Compound; Case; Theory; Remark; Energy of removal at the most favourable site found, using surface ligands where any are needed [eV]
GaN(10-10) with one NH2 on each top Ga and one H on each top N, after adsorption of 6.1 HF per nm²; removal of one surface atom as GaF3(g), 0.99 nm² supercell; HSE06//r2SCAN+rVV10; "not checked against measurements; an upper bound"; 4.05
clean adatom/rest-atom reconstructed Si(111)-(2×2) after uptake of 3.9 HBr/nm²; removal of one surface atom as SiBr4(g), 1.53 nm² supercell; HSE06//r2SCAN+rVV10; "not checked against measurements; a rebuilt layer, which a real surface needn't reach; an upper bound"; 4.16